Simulation summary

PW6B95-D3(BJ)//ωB97X-D3(BJ) gives the reactant complex of the gas-phase protolysis Al(N(CH₃)₂)3 + CH₃SH → Al(N(CH₃)₂)2(CH₃S) + HN(CH₃)₂ (multiplicity = 1) (remark: not checked against measurements) an enthalpy at 298 K relative to the separated reactants of -45.6 kJ/mol.
PW6B95-D3(BJ)//ωB97X-D3(BJ) predicts that the product complex of the gas-phase ligand exchange BBr3 + Al(N(CH3)2)3 → BBr2N(CH3)2 + Al(N(CH3)2)2Br (multiplicity = 1) (remark: not checked against measurements) has an enthalpy at 298 K relative to the separated reactants of -306.5 kJ/mol.
PW6B95-D3(BJ)//ωB97X-D3(BJ) predicts that the entrance-channel complex of the gas-phase Mo(CH₃O)₂Cl₃ + CH₃OH → Mo(CH₃O)₃Cl₂ + HCl protolysis (spin multiplicity 2) (remark: not checked against measurements) has an enthalpy at 298 K relative to the separated reactants of -79.3 kJ/mol.
PW6B95-D3(BJ)//ωB97X-D3(BJ) gives the SnCl₄···CH₃C(O)OH reactant complex on the gas-phase protonolysis pathway to Sn(CH₃C(O)O)Cl₃ + HCl (multiplicity = 1) (remark: not checked against measurements) an enthalpy at 298 K relative to the separated reactants of -33.3 kJ/mol.
r2SCAN-D4//ωB97X-D3(BJ) predicts that the reactant complex of the gas-phase oxidative addition Rh(EtCp)(CO) + HF → RhH(EtCp)F(CO) (multiplicity = 1) (remark: not checked against measurements) has an enthalpy at 298 K relative to the separated reactants of -37.2 kJ/mol.
PBE0-D3(BJ)//ωB97X-D3(BJ) predicts that the entrance-channel complex of the gas-phase Ti(CH₃O)₂Cl₂ + CH₃OH → Ti(CH₃O)₃Cl + HCl protolysis (multiplicity = 1) (remark: not checked against measurements) has an enthalpy at 298 K relative to the separated reactants of -45.3 kJ/mol.
r2SCAN-D4//ωB97X-D3(BJ) predicts that the reactant complex of the gas-phase protolysis Ni(tmeda)Cl2 + H2O2 → Ni(tmeda)(OOH)Cl + HCl (triplet; tmeda: tetramethylethylenediamine) (remark: not checked against measurements) has an enthalpy at 298 K relative to the separated reactants of -74.0 kJ/mol.
r2SCAN-D4//ωB97X-D3(BJ) predicts that the reactant complex of the gas-phase oxidative addition Ru(tmm)(CO)2 + Cl2 → Ru(tmm)Cl2(CO)2 (singlet; tmm: trimethylenemethane) (remark: not checked against measurements) has an enthalpy at 298 K relative to the separated reactants of -84.7 kJ/mol.
PBE0-D3(BJ)//ωB97X-D3(BJ) gives an intermediate of the gas-phase ligand exchange Ti(CH3)Cl3 + AlH(CH3)2 → TiH(CH3)Cl2 + Al(CH3)2Cl (singlet, with both the old and the new bonds) (remark: not checked against measurements) an enthalpy at 298 K relative to the separated reactants of -94.8 kJ/mol.
PBE0-D3(BJ)//ωB97X-D3(BJ) predicts that the reactant complex of the gas-phase oxidative addition NbHCp2 + HCl → NbH2Cp2Cl (triplet) (remark: not checked against measurements) has an enthalpy at 298 K relative to the separated reactants of -37.9 kJ/mol.
PBE0-D3(BJ)//ωB97X-D3(BJ) gives the entrance complex for the Al(C₂H₄)(C₂H₅)₂ + OH abstraction channel of the gas-phase O + Al(C₂H₅)₃ reaction (triplet state) (remark: not checked against measurements) an enthalpy at 298 K relative to the separated reactants of -204.1 kJ/mol.
PBE0-D3(BJ)//ωB97X-D3(BJ) predicts that the product complex of the gas-phase ligand exchange Ni(tmeda)Cl2 + Al(C2H5)3 → Ni(tmeda)(C2H5)Cl + Al(C2H5)2Cl (triplet; tmeda: tetramethylethylenediamine) (remark: not checked against measurements) has an enthalpy at 298 K relative to the separated reactants of -111.5 kJ/mol.
PW6B95-D3(BJ)//ωB97X-D3(BJ) gives the product complex of the gas-phase ligand exchange CoCl2 + AlH(CH3)2 → CoHCl + Al(CH3)2Cl (quartet) (remark: not checked against measurements) an enthalpy at 298 K relative to the separated reactants of -163.8 kJ/mol.
PBE0-D3(BJ)//ωB97X-D3(BJ) gives the entrance-channel complex of the gas-phase Al(CH₃)Cl₂ + HCl → AlCl₃ + CH₄ protolysis (multiplicity = 1) (remark: not checked against measurements) an enthalpy at 298 K relative to the separated reactants of -31.4 kJ/mol.
PW6B95-D3(BJ)//ωB97X-D3(BJ) gives the reactant complex of the gas-phase protolysis Pt(CH3O)(CH3)(cod) + CH3OH → Pt(CH3O)2(cod) + CH4 (singlet; cod: 1,5-cyclooctadiene) (remark: not checked against measurements) an enthalpy at 298 K relative to the separated reactants of -38.9 kJ/mol.
r2SCAN-D4//ωB97X-D3(BJ) gives the reactant complex of the gas-phase protolysis MoO2(acac)2 + CH3CH(CH3)OH → MoO2(CH3CH(CH3)O)(acac) + Hacac (singlet; Hacac: acetylacetone (enol), acac: acetylacetonate) (remark: not checked against measurements) an enthalpy at 298 K relative to the separated reactants of -40.1 kJ/mol.